PBEsol predicts that L10 manganese aluminum (biaxial ε_∥ = -1.6%, (110) plane) has a DOS within ~0.2 eV of E_F of 0.545 states/eV per atom, an avg. Fermi velocity v_F of 4.563 10⁵ m/s, a degree of spin polarisation around E_F of -39.81 %, a maximum site-projected spin moment of 2.254 Bohr magnetons, an energy relative to the unstrained structure of 4.849 meV per atom and a mean in-plane stress (negative in compression) of -3.748 GPa. In the lab, unstrained MnAl (τ, P4/mmm) shows an ordered moment of 1.94 μB (for Mn).
PBEsol predicts that NbVO₅ (Pmn2₁, orthorhombic) (biaxial ε_∥ = +0.8%, (001) plane) has an energy relative to the unstrained structure of 0.879 meV per atom and a mean in-plane stress (negative in compression) of 1.334 GPa.